1. InTe (indium(II) telluride) (Pnnm): DFT (PBEsol) formation energy -0.27 eV/atom; vs measured: InTe (I4/mcm): formation enthalpy = -17.2 kcal/mol (298 K)